Within PW91, a Cs2GeCl6(111) slab (space group No. 225) (11.8 Å film) (remark: doubtful: it includes the strain energy of another functional's geometry) is found to have a γ_surf of 0.04 J m⁻².

a CuAuCs2O2(010) slab (space group No. 12) (5.8 Å film) was studied in GGA-PBEsol, where its γ_surf equals 0.19 J m⁻².

a GaCo2As(100) slab (space group No. 4) (9.3 Å film) was studied in PET-OMAD-S (machine-learned potential), where its γ_surf equals 1.81 J m⁻².

Within MACE-MPA-0 (machine-learned potential), the (100) surface of WMoSi4 (space group C2/m) (15.6 Å film) is found to have a γ_surf of 2.22 J m⁻².

Within r²SCAN, the (010) surface of Lu2YN3 (space group Immm) (4.8 Å film) is found to have a γ_surf of 1.21 J m⁻².

a PtIrSi2(100) slab (space group No. 31) (5.3 Å film) was studied in r2SCAN+rVV10 (remark: doubtful: it includes the strain energy of another functional's geometry), where its γ_surf equals 2.32 J m⁻².

Within EAM (force field), the (111) surface of TaAg3 (space group Pm-3m) (4.8 Å film) is found to have a γ_surf of 0.85 J m⁻².

Within r²SCAN, a Zn4CdS5(11-20) slab (space group No. 160) (3.8 Å film) (remark: doubtful: it includes the strain energy of another functional's geometry) is found to have a γ_surf of 0.41 J m⁻².

a Li2ClI(11-20) slab (space group No. 166) (4.0 Å film) was studied in RPBE, where its γ_surf equals 0.08 J m⁻².

Within PET-OMAD-S (machine-learned potential), an AgAu3Pd2(100) slab (space group No. 12) (11.6 Å film) is found to have a γ_surf of 1.15 J m⁻².

Within EAM (force field), an Al2AgNi(11-20) slab (space group No. 166) (5.6 Å film) is found to have a γ_surf of 1.23 J m⁻².

Within PET-OMat-S (machine-learned potential), a CuLiO(110) slab (space group No. 139) (12.0 Å film) is found to have a γ_surf of 0.37 J m⁻².